First-principles data

| crystal | space group | system | method | remark | result | experimental value |
|---|---|---|---|---|---|---|
| lutetium gold oxide (LuAuO₂) | R3̄m | - | PBEsol+D3(BJ) | - | calculated band-gap energy 2.30 eV | - |
| hafnium titanium nitride (HfTiN₂) | Pmmn | in the HfZrN₂ lattice | r²SCAN | - | electronic DOS in a window of about ±0.2 eV centered on the Fermi energy 0.390 states/eV per atom | - |
| intermetallic Fe₁₄CoNi | I4/mmm | - | PBEsol+SOC | - | magnetic moment per atom 2.21 μB per atom | - |
| Sn₂SeTe | Cm | [100] axis strained uniaxially by -1% | B3LYP | - | calculated direct band gap 1.663 eV | - |
| YbNbO₄ (ytterbium orthoniobate) | I4₁/amd | - | r²SCAN | 4f levels left out | hole eff. mass (directional harmonic avg.) 1.426 m₀; modulus of rigidity (Hill average) 37.89 GPa; VRH Young's modulus 104.8 GPa; single-crystal elastic constant C11 258.8 GPa; single-crystal elastic constant C12 89.95 GPa | - |
| C₈H₅NiS₅ | P2₁ | - | r2SCAN+D3(BJ) | - | min. optical phonon freq. at Γ (imag. as negative) 23.09 cm-1 | - |
| intermetallic Ag₇Al | Fmmm | [010], [100] shear strain component = +4.5% | HSE | - | electronic DOS in a window of about ±0.2 eV centered on the Fermi energy 0.218 states/eV per atom; strain energy 4.956 meV per atom; shear stress 1.944 GPa | - |
| tungsten gold selenide (W₂AuSe₄) | Fd3̄m | - | GGA-PBEsol | - | min. optical phonon freq. at Γ (imag. as negative) -196.9 cm-1 | - |
| Sn₃MoSe₂Te₆ | P3m1 | - | r2SCAN+rVV10 | - | E_f -0.05 eV per atom | - |
| GeH₃Cl (monochlorogermane) | Cmc2₁ | P = 1 GPa | HSE06+D3 | - | a-axis lattice constant 6.905 Å; b-axis length 5.386 Å; c-axis lattice parameter 8.129 Å; ρ 2.441 g/cc; mean nearest-neighbour distance 1.650 Å; smallest first-neighbour distance of germanium 1.512 Å | - |
| intermetallic Ca₂Pt₂Ga | Immm | - | PET-OMat-S (machine-learned potential) | - | E_f -0.95 eV per atom | - |
| Ag4AuSnSb2 | P-4m2 | - | rMS-RPBEl | - | E_f 0.02 eV per atom | - |
| strontium tantalum hafnium oxide (Sr₃Ta₂HfO₉) | P3̄m1 | - | HSE | - | average volume per atom 13.3 A^3/atom | - |
| 2H beta-gallium monoselenide | - | [0001] axis strained uniaxially by +0.5% | r2SCAN+D3(BJ) | - | lowest photon energy hν with α ≥ 10 μm⁻¹ 3.155 eV; R(589 nm) 24.61 %; n(589 nm) 2.968; k (589 nm) 0.045; n(193 nm) 1.858; k (193 nm) 2.019 | unstrained GaSe (phase not stated): refractive index 3 (at 514 nm) |
| wolframite indium orthotantalate | P2/c | - | SevenNet-l3i5+D3(BJ) (machine-learned potential) | - | compression modulus 167 GPa | bulk modulus 179 GPa (wolframite) |
| intermetallic Nb₂Fe₂In | P4/mbm | - | GGA-PBEsol | - | average volume per atom 14.9 A^3/atom | - |
| C₂₈H₃₀O₂S₂ | P1̄ | P = 2 GPa | r2SCAN+D3(BJ) | - | longest center-to-vertex distance in the C coordination polyhedron 1.497 Å; relative volume change -10.89 % | - |
| intermetallic Ni₂Pd₄Cu₃Al₃ | P3m1 | - | r²SCAN | - | ρ 8.647 g/cc; mean nearest-neighbour distance 2.479 Å; a-axis lattice constant 4.186 Å; c-axis lattice parameter 10.31 Å; average distance from the Al site to its first coordination shell 2.636 Å | - |
| montroydite (mercury monoxide) | - | [100] axis strained uniaxially by +1.5% | r2SCAN+rVV10 | - | hole eff. mass (directional harmonic avg.) 1.219 m₀; strain energy 1.007 meV per atom; uniaxial stress (tension positive) 1.330 GPa | - |
| WGa₂OF₅ | I4mm | - | GGA-PBEsol | - | E_f -1.92 eV per atom | - |
| intermetallic W₄CoAl₃ | Cm | - | r²SCAN | - | electronic DOS in a window of about ±0.2 eV centered on the Fermi energy 0.471 states/eV per atom; spin polarisation near the Fermi level -7.68 %; largest single-site spin moment (m_max) 1.749 μB | - |
| IrRuNi4Al6 | I4mm | - | MS2 | - | electronic DOS in a window of about ±0.4 eV centered on the Fermi energy 0.391 states/eV per atom | - |
| NiAlPb | F-43m | - | GGA-PBEsol | - | single-crystal elastic constant C44 33.23 GPa; Poisson's ratio ν_H in the Hill approximation 0.321; v_L (polycrystal) 3.979 km/s; transverse acoustic velocity v_T in polycrystalline form 2.042 km/s; Debye temperature from elastic wave velocities 258.8 K | - |
| Ag6BiPS6 | R3 | - | rSCAN | - | average volume per atom 21.9 A^3/atom | - |
| delafossite AgScO₂ | - | - | HSE | - | average volume per atom 13.8 A^3/atom | - |
| Ga₅AlB₂N₈ | P3m1 | - | DFT-LDA | - | calculated band-gap energy 2.79 eV | - |
| sodium lithium actinium phosphide (NaLi₂AcP₂) | P3̄m1 | - | PET-OMat-S (machine-learned potential) | - | modulus of rigidity (Hill average) 40.04 GPa; VRH Young's modulus 94.34 GPa; single-crystal elastic constant C11 106.9 GPa; single-crystal elastic constant C12 24.72 GPa; single-crystal elastic constant C13 23.07 GPa; single-crystal elastic constant C33 86.28 GPa | - |
| InAl₄P₄As | I4̄ | - | GGA-PBEsol | without LO-TO splitting | top zone-centre optical mode 431 cm-1 | - |
| intermetallic TiMn₄Al | F4̄3m | - | DFT-LDA | - | calculated band-gap energy 0.00 eV | - |
| ZnFe3S4 | P-43m | - | WC | not the ground state; doubtful | Poisson's ratio ν_H in the Hill approximation 0.373; v_L (polycrystal) 4.826 km/s; transverse acoustic velocity v_T in polycrystalline form 2.170 km/s; Debye temperature from elastic wave velocities 295.7 K | - |
| Ga2TeSe4 | I4/m | - | SCAN+rVV10 | - | m_e* 0.24 m₀ | - |
| PbTiO₃ (lead(II) titanate) | R3c | - | TASK | - | lowest photon energy hν with α ≥ 10 μm⁻¹ 4.056 eV; R(589 nm) 18.70 %; n(589 nm) 2.524; k (589 nm) 0.000; n(193 nm) 2.644; k (193 nm) 1.071 | PbTiO3 (tetragonal, P4mm): refractive index 2.75 (at 589 nm) |